Calculated properties

* AgInSeTe (No. 9): r2SCAN formation energy -0.45 eV/atom